DFT results

Calculations on the reaction Ge-Se + NH3 → Ge-NH2 + H-Se of one molecule with one Ge-Se bond in amorphous GeSe2 (at one 2.38 Å bond picked as typical, with the attacked Ge bonded to 4 Se, and the leaving Se to 2 Ge at an angle of 80° to the bond, at the transition state) with r²SCAN+rVV10 (remark: a learned potential made the glass; a higher saddle may lie on the way) yield a q$_{Bader}$(attacked Ge) of 1.31 e, a net Bader charge on the departing Se of -0.17 e, a QTAIM charge of the molecule's N atom of -1.33 e and a Bader charge on the transferred H atom of -0.03 e.